[r2SCAN+rVV10] Tl2CdSnTe4 (I-42m), neutral Te vacancy: change in total cell magnetization due to one vacancy = 0.00 μB
[r2SCAN+rVV10] Ag2 O4 Si1 Zn1 (Pc, #7), neutral point defect V(O): change in total cell magnetization due to one vacancy = 0.00 μB